Computed values

| Compound | Symmetry | Case | Theory | Result |
|---|---|---|---|---|
| PbSi$_5$N$_8$ | R-3m | +4.5% biaxial strain in the (0001) plane, other dimensions held | PBEsol | strain energy 71.02 meV/atom; half-trace of the in-plane stress tensor (compression negative) 24.38 GPa |
| ordered In$_{0.5}$Al$_{1.5}$O$_3$ | Cm | - | PBE | average In-site bond length (4 nearest neighbors) 2.011 Å |
| WTiS$_3$Se | - | sheet | GFN1-xTB (tight binding) | calculated VBM–CBM gap 0.0 eV |
| SnSi$_5$Ge$_6$ | Cm | -1.2% uniaxial strain along [100] | HSE06@PBE | calculated VBM–CBM gap 0.8 eV |
| Ag3CuAu2Sn2 | Pm | - | PBEsol | density of states within about 0.2 eV of the Fermi energy 0.273 states/eV per atom |
| ZrTiS4 | P-3m1 | -1.2% biaxial strain in the (0001) plane | LDA | strain energy 3.030 meV/atom; half-trace of the in-plane stress tensor (compression negative) -2.232 GPa |
| Bi$_3$Sb$_5$ | R3m | - | PBE | a-axis length 8.898 Å; cell length c 11.84 Å; theoretical density 7.584 g/cm3; average nearest-neighbour interatomic distance 2.979 Å |
| Zr$_6$GaSn | P-6m2 | -3% biaxial strain in the (0001) plane, other dimensions held | PBE | average nearest-neighbour interatomic distance 2.987 Å; shortest Ga–neighbor distance in the first coordination shell 3.019 Å; longest Ga bond length in the first coordination shell 3.084 Å |